Q: What does the Boltzmann equation for a metal (r2SCAN, scaled by Ziman's formula, with PBEsol's spin-orbit correction) give for trigonal Ge1 Si1 Te3 [#162]?
A: The Ziman resistivity ρ_e-ph at T = 77 K (r²SCAN plus SOC correction, if any) is 25.65 uOhm cm.

Q: What does the Boltzmann equation for a metal (r2SCAN, scaled by Ziman's formula, with PBEsol's spin-orbit correction) give for orthorhombic PtGe2 (platinum digermanide) [#58]?
A: The Ziman resistivity ρ_e-ph at T = 77 K (r²SCAN plus SOC correction, if any) is 5.49 uOhm cm.

Q: What does the Boltzmann equation for a metal (r2SCAN, scaled by Ziman's formula, with PBEsol's spin-orbit correction) give for monoclinic Hf1 N1 Ti2 [#12] (spin-orbit: if heavy)?
A: The Ziman resistivity ρ_e-ph at T = 77 K (r²SCAN plus SOC correction, if any) is 7.57 uOhm cm.

Task: estimate the the Boltzmann equation for a metal (r2SCAN, scaled by Ziman's formula, with PBEsol's spin-orbit correction) result for rhombohedral C2 Hf1 Zr1 [#166] (spin-orbit: if heavy).
Answer: Ziman resistivity ρ_e-ph at T = 77 K (r²SCAN plus SOC correction, if any) 0.96 uOhm cm